DFT results

D022 Pd3Ta in I4/mmm, Ni_{Ta}, 1 out of 9 | DFT (PBEsol) | average DOS within approximately ±0.4 eV of the Fermi level 0.492 states/eV per atom | degree of spin polarisation around E_F -4.22 % | net spin magnetisation per cell 1.387 μ_B | largest single-site spin moment (m_max) 0.744 μ_B
Heusler MnCo2Si in Fm-3m, Pd substituting for Co, 1 in 16 | hybrid DFT (HSE06) | average DOS within approximately ±0.4 eV of the Fermi level 0.252 states/eV per atom | degree of spin polarisation around E_F 26.14 % | net spin magnetisation per cell 41.33 μ_B | largest single-site spin moment (m_max) 3.539 μ_B
Ag3Pt in Pm-3m, Au_{Pt}, 1 out of 8 | v2-sregTM | average DOS within approximately ±0.4 eV of the Fermi level 0.282 states/eV per atom
Ni3Pt4CoSi8 in Pm, Co_{Pt}[0] (site 4 of 4), 32-atom supercell | r2SCAN+rVV10 | average DOS within approximately ±0.4 eV of the Fermi level 0.253 states/eV per atom
Fe3YBa2O8 in P4/mmm, Br_{O} (site 1 of 3), dopant: Br, 6.25% | DFT (PBEsol) (remark: not the ground state) | average DOS within approximately ±0.4 eV of the Fermi level 0.438 states/eV per atom | degree of spin polarisation around E_F -55.90 % | net spin magnetisation per cell 23.35 μ_B | largest single-site spin moment (m_max) 3.284 μ_B
AuRh3Y2 in R-3m | hybrid DFT (HSE06) | average DOS within approximately ±0.4 eV of the Fermi level 0.607 states/eV per atom
Ta2ZrHfGe2 in I4mm, Zr_{Ta}[0], 30-atom supercell | r2SCAN+rVV10+SOC | average DOS within approximately ±0.4 eV of the Fermi level 0.500 states/eV per atom
Zn2Au2Pd5 in C2/m | DFT (r2SCAN) | average DOS within approximately ±0.4 eV of the Fermi level 0.461 states/eV per atom